Relaxed structures from a DFT study of P on As's site at the Ga core of the 90° Shockley partial in GaAs (F-43m)

They can include metastable forms and reference structures, such as a clean host or a free molecule. Learned potentials proposed many of the starting structures, and made any amorphous part.

The defect in the dipole's cell (As287Ga288P, charge -2), relaxed in r2SCAN:
576
Lattice="19.6274 -19.6999 0.0151 21.968 19.6999 -0.0305 0 0 16.0337" pbc="T T T"
As 20.425 -16.823 0.01
Ga 22.716 -15.993 0.012
As 15.672 -13.536 0.008
As 22.619 -13.536 0.011
Ga 17.992 -12.711 0.012
Ga 24.901 -12.673 0.004
As 10.978 -10.252 0.017
As 17.966 -10.249 0.011
As 24.876 -10.23 0.006
Ga 20.287 -9.431 0.012
As 20.326 -6.973 0.014
As 27.201 -6.982 0.009
Ga 29.508 -6.193 0.026
Ga 8.593 -6.115 0.017
Ga 15.702 -6.135 0.005
Ga 22.646 -6.146 0.014
As 8.501 -3.658 0.018
As 15.832 -3.678 0.002
As 22.771 -3.688 0.017
As 29.56 -3.743 0.021
Ga 3.808 -2.864 0.012
Ga 18.195 -2.865 0.014
Ga 25.097 -2.86 0.018
As 18.537 -0.422 0.016
Ga 1.108 0.417 0.019
Ga 20.865 0.416 0.015
As 35.433 2.814 -0.012
As 21.137 2.868 0.01
P 14.347 3.01 0.004
Ga 16.567 3.729 0.009
Ga 23.473 3.7 0.012
Ga 37.739 3.7 -0.017
As 30.596 6.113 0.009
As 16.696 6.168 0.01
As 23.581 6.159 0.006
Ga 18.992 6.981 0.003
Ga 25.913 6.971 0.01
Ga 32.935 6.954 -0.007
As 12.128 9.421 -0.004
As 19.016 9.431 0.001
As 25.945 9.435 0
Ga 14.436 10.185 0.007
Ga 21.314 10.262 -0.006
Ga 28.271 10.26 0.006
As 14.419 12.61 0.026
As 21.277 12.717 -0.014
As 28.245 12.726 -0.009
Ga 23.579 13.544 -0.015
As 23.473 16 -0.026
As 3.451 -0.412 0.077
Ga 7.915 0.402 0.062
Ga 30.587 3.626 0.053
Ga 31.879 -3.028 0.158
Ga 13.892 0.694 0.27
As 32.406 -0.631 0.545
Ga 11.648 0.629 1.3
As 34.697 -0.613 1.741
Ga 12.176 -6.049 1.944
As 12.238 -3.566 1.853
As 10.977 2.946 1.893
Ga 13.234 3.809 1.926
As 16.969 -16.821 2.01
Ga 19.272 -15.986 2.016
As 19.164 -13.532 2.014
As 26.042 -13.499 1.993
Ga 14.459 -12.751 2.015
Ga 21.47 -12.71 2.013
As 14.463 -10.264 2.009
As 21.44 -10.255 2.013
As 28.301 -10.248 1.997
Ga 30.606 -9.485 2.013
Ga 9.814 -9.392 2.028
Ga 16.796 -9.432 2.017
Ga 23.744 -9.42 2.015
As 30.597 -7.059 2.027
As 16.84 -6.961 2.023
As 23.778 -6.97 2.017
As 9.827 -6.897 2.015
Ga 19.18 -6.149 2.021
Ga 26.086 -6.149 2.015
As 5.023 -3.667 2.025
As 19.313 -3.689 2.028
As 26.191 -3.697 2.022
Ga 35.091 -3.03 1.982
Ga 21.657 -2.854 2.023
Ga 28.509 -2.901 2.04
Ga 14.678 -2.794 1.977
As 21.997 -0.409 2.014
As 28.789 -0.449 2.029
Ga 17.493 0.41 2.04
Ga 24.375 0.415 1.997
Ga 39.274 0.423 1.974
As 4.235 2.876 2.001
As 17.694 2.867 2.001
As 24.64 2.869 2.005
Ga 34.128 3.552 1.993
Ga 20.003 3.697 2.007
Ga 27.019 3.654 2.023
Ga 6.489 3.76 1.964
As 27.088 6.132 2.006
As 34.095 6.065 1.988
As 13.273 6.231 1.998
As 20.123 6.152 2.007
Ga 29.437 6.939 2.032
Ga 8.7 7.022 1.95
Ga 15.573 6.988 2.011
Ga 22.433 6.984 2.008
As 15.58 9.419 2.021
As 22.469 9.444 2.001
As 29.46 9.43 2.008
Ga 17.867 10.245 2.004
Ga 24.784 10.271 2.001
As 17.828 12.691 1.997
As 24.758 12.733 1.993
Ga 20.112 13.527 1.99
Ga 27.076 13.571 1.998
As 20.003 15.978 1.976
Ga 22.28 16.817 1.975
As 21.964 19.275 1.98
Ga 32.905 -6.344 2.06
As 32.876 -3.949 2.145
Ga 7.343 -2.789 2.064
As 15.198 -0.38 2.051
Ga 4.648 0.427 2.066
As 31.688 2.774 2.081
As 7.033 -0.335 2.204
Ga 31.067 0.37 2.3
As 11.755 -0.355 3.628
Ga 11.19 -2.744 3.912
As 38.101 -0.428 3.923
Ga 35.683 0.364 3.878
As 14.279 2.874 3.947
Ga 9.864 3.812 3.925
As 9.844 6.242 3.946
As 20.435 -16.82 4.018
Ga 22.727 -15.988 4.023
As 15.664 -13.555 4.014
As 22.62 -13.535 4.017
Ga 17.985 -12.723 4.016
Ga 24.911 -12.704 4.012
As 10.978 -10.268 4.024
As 17.967 -10.26 4.016
As 24.876 -10.254 4.015
Ga 13.298 -9.39 4.005
Ga 20.288 -9.437 4.017
Ga 27.172 -9.437 4.007
As 20.333 -6.979 4.018
As 27.185 -6.999 4.02
As 13.32 -6.899 3.984
Ga 29.485 -6.214 4.029
Ga 15.675 -6.103 4.021
Ga 22.649 -6.143 4.02
Ga 8.671 -6 4.026
As 36.228 -3.756 4.016
As 22.781 -3.69 4.021
As 15.771 -3.634 4.029
As 8.698 -3.491 4.03
Ga 3.781 -2.875 4.017
Ga 25.105 -2.856 4.036
Ga 18.158 -2.849 4.024
As 3.445 -0.419 4.018
As 25.435 -0.415 4.029
Ga 1.125 0.422 3.995
Ga 14.053 0.402 4.048
Ga 20.862 0.418 4.032
As 28.152 2.821 4.048
As 35.387 2.823 3.984
As 21.143 2.871 4.007
As 7.579 3.003 3.99
Ga 16.576 3.681 4.007
Ga 23.484 3.697 4.009
Ga 37.717 3.679 3.975
As 16.679 6.136 4.013
As 23.593 6.161 4.005
Ga 32.933 6.932 4.003
Ga 12.138 7.017 4.001
Ga 18.978 6.962 4.01
Ga 25.927 6.984 4.005
As 12.13 9.445 4.009
As 19.008 9.414 4.004
As 25.967 9.457 4
Ga 14.439 10.203 4.034
Ga 21.306 10.252 4.004
Ga 28.299 10.299 4.005
As 21.269 12.707 3.995
As 28.305 12.786 3.996
Ga 16.68 13.498 4.006
Ga 23.569 13.534 3.993
As 23.454 15.988 3.983
Ga 18.846 16.825 3.972
As 29.507 -3.788 4.06
Ga 31.775 -2.984 4.118
As 32.283 -0.648 4.07
As 18.513 -0.407 4.082
Ga 27.806 0.354 4.143
Ga 30.559 3.589 4.104
As 30.593 6.087 4.057
As 14.418 12.626 4.059
Ga 8.072 0.613 4.29
Ga 10.31 0.604 5.325
Ga 39.26 0.412 5.934
As 10.939 2.927 5.908
As 16.949 -16.829 6.013
Ga 19.259 -15.997 6.019
As 19.157 -13.538 6.022
As 26.045 -13.495 6.028
Ga 14.484 -12.721 6.015
Ga 21.466 -12.716 6.023
As 21.435 -10.258 6.023
As 14.474 -10.246 6.005
As 28.311 -10.246 6.006
Ga 30.612 -9.46 6.025
Ga 9.813 -9.397 6.026
Ga 16.805 -9.427 6.016
Ga 23.739 -9.422 6.017
As 16.847 -6.964 6.011
As 23.774 -6.972 6.025
As 30.607 -7.031 6.035
As 9.825 -6.902 6.027
Ga 19.183 -6.153 6.018
Ga 12.17 -6.051 6.007
Ga 26.082 -6.148 6.024
As 4.999 -3.697 6.011
As 19.312 -3.698 6.015
As 26.19 -3.705 6.04
As 12.224 -3.562 6.005
Ga 21.651 -2.864 6.018
Ga 35.087 -2.909 6.013
Ga 7.305 -2.809 6.013
Ga 28.473 -2.801 6.043
As 34.821 -0.461 5.979
As 21.971 -0.417 6.024
Ga 24.296 0.423 6.012
As 4.235 2.883 6.013
As 17.691 2.862 6.017
As 24.616 2.876 6.019
Ga 34.186 3.633 6.023
Ga 13.229 3.719 5.968
Ga 20.01 3.684 6.012
Ga 26.983 3.695 6.025
Ga 6.5 3.763 6.019
As 20.121 6.145 6.012
As 34.134 6.117 6.006
As 13.256 6.166 5.993
As 27.071 6.16 6.018
Ga 8.709 7.017 5.967
Ga 15.555 6.96 6.018
Ga 22.435 6.973 6.009
Ga 29.42 6.961 6.037
As 15.575 9.4 6.033
As 22.468 9.433 6.005
As 29.454 9.445 6.016
Ga 17.866 10.227 6.007
Ga 24.782 10.257 6.003
As 17.835 12.671 5.998
As 24.75 12.717 5.995
Ga 20.112 13.532 5.997
Ga 27.065 13.548 5.993
As 20.004 15.987 5.981
Ga 22.284 16.827 5.987
As 21.989 19.288 5.973
Ga 32.902 -6.257 6.074
As 32.871 -3.836 6.119
Ga 14.636 -2.778 6.06
As 29.08 -0.457 6.051
As 6.752 -0.398 6.095
Ga 4.473 0.418 6.054
Ga 17.318 0.417 6.079
As 31.853 2.762 6.11
As 14.924 -0.328 6.2
Ga 32.39 0.322 6.266
As 10.2 -0.384 7.636
Ga 10.812 -2.772 7.913
Ga 27.737 0.358 7.872
Ga 35.964 0.388 7.903
Ga 9.872 3.777 7.929
As 20.43 -16.823 8.025
Ga 22.721 -15.993 8.028
As 15.672 -13.533 8.024
As 22.622 -13.535 8.026
Ga 17.992 -12.709 8.027
Ga 24.904 -12.672 8.02
As 10.971 -10.263 8.033
As 17.963 -10.248 8.026
As 24.879 -10.23 8.022
Ga 13.303 -9.422 8.012
Ga 20.284 -9.432 8.026
Ga 27.183 -9.425 8.011
As 20.319 -6.975 8.029
As 27.203 -6.982 8.025
As 13.348 -6.946 7.99
Ga 29.506 -6.188 8.039
Ga 8.593 -6.115 8.032
Ga 15.697 -6.14 8.02
Ga 22.636 -6.148 8.027
As 36.232 -3.795 7.992
As 8.502 -3.657 8.033
As 15.825 -3.683 8.017
As 22.75 -3.695 8.032
As 29.55 -3.744 8.038
Ga 3.811 -2.863 8.029
Ga 18.187 -2.87 8.024
Ga 25.067 -2.856 8.019
As 18.525 -0.427 8.024
As 25.376 -0.414 8.02
As 38.257 -0.437 7.986
Ga 1.119 0.418 8.04
Ga 20.847 0.418 8.013
As 28.127 2.82 8.018
As 35.436 2.819 8.013
As 7.629 2.884 8.001
As 21.136 2.868 8.022
As 14.354 3.004 8.013
Ga 16.638 3.748 8.021
Ga 23.472 3.699 8.021
Ga 37.74 3.708 7.998
As 30.585 6.076 8.033
As 9.84 6.211 7.965
As 16.71 6.183 8.023
As 23.58 6.159 8.02
Ga 32.919 6.939 8.005
Ga 12.137 6.989 7.994
Ga 19.004 6.99 8.017
Ga 25.911 6.976 8.024
As 12.132 9.419 8.002
As 19.023 9.437 8.015
As 25.944 9.439 8.015
Ga 14.43 10.212 8.035
Ga 21.32 10.264 8.009
Ga 28.271 10.259 8.021
As 21.281 12.719 8.001
As 28.245 12.726 8.007
Ga 16.688 13.469 8.001
Ga 23.582 13.545 8.001
As 23.476 16 7.99
Ga 18.85 16.797 7.994
As 3.459 -0.411 8.097
Ga 7.91 0.402 8.075
Ga 30.538 3.57 8.066
As 14.405 12.647 8.064
Ga 31.859 -3.028 8.187
Ga 13.884 0.622 8.289
As 32.372 -0.636 8.646
Ga 11.642 0.611 9.323
As 34.68 -0.611 9.728
As 12.237 -3.566 9.87
As 10.967 2.933 9.917
As 16.98 -16.816 10.022
Ga 19.281 -15.983 10.03
As 19.166 -13.53 10.028
As 26.045 -13.502 10.009
Ga 14.458 -12.751 10.028
Ga 21.472 -12.711 10.028
As 14.458 -10.265 10.025
As 21.437 -10.256 10.027
As 28.306 -10.254 10.011
Ga 30.618 -9.505 10.023
Ga 9.811 -9.393 10.041
Ga 16.792 -9.433 10.033
Ga 23.74 -9.426 10.029
As 30.607 -7.082 10.027
As 16.832 -6.963 10.041
As 23.768 -6.976 10.029
As 9.825 -6.898 10.031
Ga 19.171 -6.153 10.036
Ga 26.075 -6.161 10.025
Ga 12.174 -6.05 9.96
As 5.027 -3.666 10.041
As 19.294 -3.694 10.046
As 26.161 -3.709 10.024
Ga 35.097 -3.022 10
Ga 21.631 -2.859 10.035
Ga 28.47 -2.912 10.034
Ga 14.68 -2.807 10.001
As 28.705 -0.454 9.965
As 21.917 -0.409 10.042
Ga 24.255 0.43 10.008
Ga 39.303 0.432 9.994
As 4.24 2.876 10.019
As 17.711 2.864 10.026
As 24.612 2.875 10.031
Ga 34.134 3.56 10.008
Ga 20.015 3.695 10.03
Ga 26.993 3.672 10.027
Ga 6.495 3.758 9.983
Ga 13.21 3.822 9.999
As 27.076 6.143 10.028
As 34.088 6.067 10.004
As 13.269 6.24 10.021
As 20.126 6.151 10.023
Ga 29.43 6.933 10.042
Ga 8.704 7.016 9.967
Ga 15.575 6.982 10.027
Ga 22.435 6.984 10.023
As 15.582 9.416 10.033
As 22.471 9.444 10.017
As 29.458 9.427 10.024
Ga 17.872 10.239 10.021
Ga 24.785 10.273 10.018
As 17.835 12.684 10.014
As 24.761 12.734 10.009
Ga 20.118 13.522 10.008
Ga 27.079 13.572 10.014
As 20.014 15.973 9.994
Ga 22.29 16.816 9.995
As 21.984 19.274 10.007
Ga 32.894 -6.302 10.113
Ga 7.346 -2.788 10.081
As 15.204 -0.397 10.081
Ga 4.655 0.427 10.085
Ga 17.495 0.407 10.056
As 31.684 2.75 10.118
As 32.853 -3.878 10.213
As 7.039 -0.333 10.223
Ga 30.98 0.365 10.387
As 11.755 -0.359 11.654
Ga 35.698 0.403 11.848
Ga 11.19 -2.747 11.932
As 38.09 -0.429 11.918
As 20.438 -16.822 12.034
Ga 22.728 -15.992 12.04
As 15.669 -13.545 12.028
As 22.616 -13.541 12.034
Ga 17.991 -12.719 12.031
Ga 24.907 -12.717 12.028
As 10.975 -10.263 12.039
As 17.966 -10.258 12.032
As 24.863 -10.271 12.03
Ga 27.159 -9.471 12.02
Ga 13.298 -9.389 12.021
Ga 20.286 -9.439 12.032
As 20.325 -6.982 12.034
As 27.156 -7.04 12.029
As 13.319 -6.898 12.001
Ga 29.467 -6.327 12.029
Ga 22.64 -6.15 12.032
Ga 15.674 -6.104 12.044
Ga 8.671 -6 12.042
As 29.449 -3.916 12.021
As 36.237 -3.766 12.022
As 22.756 -3.697 12.033
As 8.699 -3.492 12.048
Ga 3.787 -2.875 12.035
Ga 18.153 -2.85 12.049
Ga 25.073 -2.871 12.027
As 3.454 -0.419 12.039
As 25.329 -0.418 12.024
Ga 1.138 0.423 12.018
Ga 27.641 0.39 11.96
As 35.409 2.85 11.992
As 14.278 2.874 12
As 21.133 2.872 12.042
As 7.581 3.003 12.014
Ga 16.577 3.675 12.024
Ga 23.47 3.706 12.033
Ga 37.743 3.694 11.986
Ga 9.868 3.804 11.953
As 16.68 6.129 12.028
As 9.845 6.234 11.965
As 23.588 6.168 12.028
Ga 32.931 6.939 12.017
Ga 12.139 7.009 12.03
Ga 18.979 6.957 12.026
Ga 25.92 6.992 12.026
As 12.131 9.436 12.032
As 19.011 9.409 12.021
As 25.965 9.462 12.02
Ga 14.441 10.188 12.046
Ga 21.309 10.248 12.021
Ga 28.298 10.302 12.019
As 21.274 12.703 12.012
As 28.305 12.788 12.012
Ga 16.689 13.485 12.021
Ga 23.573 13.533 12.011
As 23.461 15.987 12.002
Ga 18.852 16.818 11.984
As 15.767 -3.635 12.059
As 18.497 -0.407 12.113
Ga 14.054 0.4 12.07
Ga 20.837 0.421 12.073
As 28.135 2.825 12.052
Ga 30.563 3.596 12.121
As 30.588 6.091 12.074
As 14.427 12.613 12.073
Ga 31.668 -3.051 12.214
Ga 8.076 0.613 12.311
As 31.141 -0.646 12.711
Ga 10.313 0.603 13.352
As 28.872 -0.615 13.817
As 34.805 -0.479 13.893
Ga 39.243 0.416 13.944
As 10.954 2.923 13.938
As 16.952 -16.826 14.028
Ga 19.263 -15.998 14.036
As 19.155 -13.54 14.039
As 26.041 -13.499 14.047
Ga 14.5 -12.706 14.033
Ga 21.463 -12.721 14.04
As 21.429 -10.265 14.039
As 28.307 -10.254 14.024
As 14.48 -10.235 14.022
Ga 30.61 -9.478 14.05
Ga 9.814 -9.393 14.043
Ga 16.811 -9.422 14.035
Ga 23.731 -9.437 14.033
As 16.851 -6.962 14.032
As 23.756 -6.988 14.038
As 9.825 -6.9 14.044
Ga 19.187 -6.15 14.038
Ga 26.064 -6.192 14.037
Ga 12.172 -6.051 14.026
As 5.001 -3.698 14.03
As 19.315 -3.696 14.037
As 26.129 -3.747 14.04
As 12.224 -3.562 14.027
Ga 28.434 -3.019 14.015
Ga 21.654 -2.863 14.043
Ga 35.078 -2.943 14.008
Ga 7.306 -2.81 14.031
Ga 24.298 0.435 14.048
As 4.232 2.88 14.033
As 17.669 2.864 14.049
As 24.612 2.882 14.04
Ga 19.993 3.685 14.044
Ga 26.975 3.693 14.031
Ga 34.226 3.679 14.038
Ga 6.496 3.76 14.04
As 20.116 6.144 14.034
As 34.148 6.148 14.019
As 13.258 6.151 14.024
As 27.072 6.159 14.034
Ga 15.555 6.948 14.034
Ga 8.706 7.009 13.986
Ga 22.43 6.974 14.032
As 15.58 9.383 14.041
As 22.466 9.433 14.026
As 29.452 9.453 14.031
Ga 17.868 10.221 14.024
Ga 24.781 10.258 14.024
As 17.84 12.667 14.015
As 24.75 12.717 14.015
Ga 20.116 13.529 14.011
Ga 27.066 13.547 14.011
As 20.008 15.987 13.995
Ga 22.288 16.827 14.001
As 21.977 19.287 13.981
As 30.602 -7.052 14.057
Ga 32.903 -6.298 14.082
As 32.87 -3.871 14.137
Ga 14.632 -2.768 14.089
As 6.757 -0.399 14.116
As 21.976 -0.416 14.055
Ga 4.478 0.417 14.076
Ga 17.313 0.419 14.108
As 31.901 2.814 14.128
Ga 13.257 3.697 14.051
Ga 29.417 6.974 14.05
As 14.918 -0.313 14.231
Ga 32.562 0.42 14.364
As 10.206 -0.385 15.659
Ga 10.811 -2.774 15.934
Ga 35.905 0.364 15.896
Ga 9.868 3.778 15.945
Ga 13.31 -9.416 16.032
Ga 27.181 -9.426 16.029
As 13.353 -6.941 16.009
As 36.23 -3.788 16
As 25.503 -0.418 15.985
As 38.221 -0.437 15.982
Ga 27.902 0.413 15.985
As 7.627 2.883 16.02
As 28.182 2.858 16.01
As 9.838 6.212 15.984
Ga 12.136 6.992 16.016
Ga 16.688 13.471 16.01
Ga 18.848 16.801 16.001
